compound  symmetry  system  functional  remark  result
ordered Cd₀.₇₅Zn₀.₂₅S₀.₇₅Te₀.₂₅(112̄0) surface  No. 156  4.1 Å film  DFT-r2SCAN  -  electron affinity 3.3 eV
InGa2P2Sb  Cm  neutral Ga vacancy (next to 2 P and 2 Sb), 36-atom cell  DFT-PBEsol  -  calculated gap between filled and empty levels 0.000 eV
Y8GeAs4S3  R-3m  -  DFT-PBEsol  -  density of states within about 0.4 eV of the Fermi level 0.241 states/eV per atom
Ca₂Rh₂As  No. 2  Bi_As center, 1 in 6  r2SCAN+D3(BJ)  doubtful: it includes the strain energy of another functional's geometry  substitution energy 1.2 eV